crystal, space group, method, theoretical bandgap energy [eV]
Sr2LaTaO6, R-3, HSE06 hybrid DFT, 5.19
GeZr6C6Sn, R3m, DFT (PBEsol), 0.00